DFT results

AFQMC gives AsLi₂O₄Tl (I-42m) a cohesive energy (E_coh) of 4.181 eV atom⁻¹.

Experimentally, SiO2 (quartz, P3121) has a cohesive energy of 446 kcal/mol (298 K). AFQMC gives SiO₂ (silica) (Pna2₁) a cohesive energy (E_coh) of 6.459 eV atom⁻¹.